First-principles data

Within DFT (PBEsol), Ge$_{2}$ZrHfO$_{6}$ (P4/mmm) (remark: doubtful) is found to have a CBM effective mass of 0.28 mₑ.
CdZnNb$_{2}$O$_{7}$ (C2) was studied in DFT (PBE) (remark: doubtful), where its CBM effective mass equals 1.44 mₑ.
CdZn$_{3}$O$_{4}$ (Cm) was studied in DFT (PBE), where its CBM effective mass equals 0.08 mₑ.
B4 MgO (biaxially strained by +1% in the (11$\bar{2}$0) plane) was studied in r2SCAN meta-GGA, where its CBM effective mass equals 0.36 mₑ.
Within DFT (PBEsol), La$_{2}$ScAlO$_{6}$ (I4/m) (uniaxial strain ε = -2% along [100]) is found to have a CBM effective mass of 0.66 mₑ.
Within mBJ, InGaN2 (R3m) is found to have a CBM effective mass of 0.14 mₑ.
Within DFT-LDA, MgCd$_{2}$Zn$_{3}$Se$_{6}$ (P31m) (uniaxial strain ε = +1.2% along [1$\bar{1}$00]) is found to have a CBM effective mass of 0.09 mₑ.
Lu$_{2}$GaScO$_{6}$ (P$\bar{6}$m2) (uniaxially strained by +4.5% along [1$\bar{1}$00], zero transverse strain) was studied in DFT-LDA, where its CBM effective mass equals 0.89 mₑ.
Within DFT (PBE), ZnHfO3 (R3c) is found to have a CBM effective mass of 0.40 mₑ.
Mg$_{3}$CdZn$_{4}$S$_{8}$ (Pm) was studied in mBJ, where its CBM effective mass equals 0.31 mₑ.
Within DFT (PBEsol), In2GaP3 (I-4m2) (-3% biaxial strain in the (110) plane, other dimensions held) is found to have a CBM effective mass of 0.11 mₑ.
In$_{4}$Se$_{3}$S (P3m1) was studied in WC, where its CBM effective mass equals 0.08 mₑ.
Within GLLB-SC, a sheet of ZnBi$_{2}$Te$_{4}$ is found to have a CBM effective mass of 0.24 mₑ.
Within r2SCAN meta-GGA, SiGe (P3m1) (+2% biaxial strain in the (10-10) plane) is found to have a CBM effective mass of 0.30 mₑ.
In$_{3}$P$_{2}$As (Imm2) was studied in r2SCAN meta-GGA, where its CBM effective mass equals 0.05 mₑ.
BaSrHfTiO$_{6}$ (F$\bar{4}$3m) was studied in DFT (PBE), where its CBM effective mass equals 0.66 mₑ.
Within DFT-LDA, GaAl2N3 (Cm) (+0.75% biaxial strain in the (010) plane) is found to have a CBM effective mass of 0.27 mₑ.
InAlSb$_{2}$ (P$\bar{4}$m2) (biaxially strained by +2% in the (110) plane) was studied in DFT (PBEsol) (remark: doubtful: the gap is so narrow that the bands may be inverted), where its CBM effective mass equals 0.03 mₑ.
ZrPtS$_{4}$ (P3m1) was studied in DFT-LDA (remark: doubtful: the gap is so narrow that the bands may be inverted), where its CBM effective mass equals 0.54 mₑ.
LiAgNb$_{2}$O$_{6}$ (R3) was studied in WC (remark: doubtful), where its CBM effective mass equals 2.08 mₑ.
As measured, MoS2 (P63/mmc) has an electron mass of 0.85 m_e (approximate, electron-doped surface layer, density of order 1e13 cm-2, ARPES). 3R-MoS$_{2}$ was studied in DFT-LDA, where its CBM effective mass equals 0.58 mₑ.
cubic PbTiO$_{3}$ (at 4 gigapascals) was studied in WC (remark: doubtful), where its CBM effective mass equals 0.64 mₑ.
Within DFT (PBE), AlN (at 6 gigapascals) is found to have a CBM effective mass of 0.31 mₑ.
Within DFT (PBEsol), CdMgSSe (P3m1) is found to have a CBM effective mass of 0.15 mₑ.
Sc3AlO6 (R3) was studied in DFT (PBE) (remark: doubtful), where its CBM effective mass equals 2.70 mₑ.
Within DFT-LDA, ZnSnO$_{3}$ (R3c) (biaxially strained by +2% in the (0001) plane) is found to have a CBM effective mass of 0.15 mₑ.
Within DFT (PBE), Mg$_{2}$TiGeO$_{6}$ (R3) (+1% (0001) biaxial strain, out-of-plane dimension fixed) is found to have a CBM effective mass of 1.32 mₑ.
Within DFT (PBEsol), zinc-blende GeC (biaxially strained by -1.5% in the (110) plane) is found to have a CBM effective mass of 0.32 mₑ.
CsLiMn$_{3}$O$_{6}$ (C2) was studied in PBE+U, where its CBM effective mass equals 1.71 mₑ.
KLiTa$_{2}$O$_{6}$ (R32) was studied in AM05, where its CBM effective mass equals 0.47 mₑ.
Within r2SCAN meta-GGA, TaVO$_{5}$ (P2$_{1}$/m) (uniaxial strain ε = -1% along [100]) (remark: doubtful: the cell's symmetry or starting geometry may have kept it from a lower structure) is found to have a CBM effective mass of 4.51 mₑ.
BaSr2Ti2SnO9 (P3m1) (+3% biaxial strain in the (11-20) plane, other dimensions held) was studied in DFT (PBE) (remark: doubtful), where its CBM effective mass equals 1.55 mₑ.